Computed values

HSE06 gives a N–N defect pair (N_O–N_O) in rutile SnO₂ (charge +2, spin 1, about C1 symmetry, nucleus: Sn with 5 O at 2.00 to 2.06 Å and 1 N at 2.26 Å, 3.17 Å from the atom with the most spin) (remark: the isotropic part lacks core polarization) a ¹¹⁹Sn isotropic hyperfine parameter of -280 MHz and a ¹¹⁹Sn dipolar hyperfine coupling T (A∥ = a_iso + 2T) of -18.4 MHz.